DFT results

Hf2IrN2 [I4/mmm], (001) surface; DFT-r2SCAN; surface formation energy 1.62 J m-2